{"compound": "BaSrScTaO₆", "space_group": "F4̄3m", "method": "r2SCAN meta-GGA", "V/N [A^3/atom]": 14}
{"compound": "Sr₃Ta₂O₈", "space_group": "I4₁/a", "method": "r2SCAN meta-GGA", "crystal density [g/cm^3]": 6.64, "decomposition energy ΔE_d (compound minus competing phases) [meV per atom]": 66, "atomization energy per atom [eV per atom]": 6.63}